Simulation summary

Zn2VN3 (space group Cmc21); AMSET without the carriers' screening of phonons (r2SCAN's bands fitted to HSE06's, with spin-orbit coupling); fraction of hole scattering due to polar phonons in the pure crystal at 600 K: 98 %; thermoelectric power factor (PF) anisotropy ratio, best/worst axis, with hole doping optimized for the best axis (AMSET, T = 600 K): 2.4; peak thermoelectric power factor (PF) for holes along the most favorable axis calculated with AMSET at 600 K: 14.8 μW/(cm K²); hole conductivity σ_p from AMSET (10¹⁹ holes/cm³, 600 K): 15 S/cm; AMSET carrier mobility at a p-type doping level of 10¹⁹ cm⁻³ and T = 600 K: 9 cm²/Vs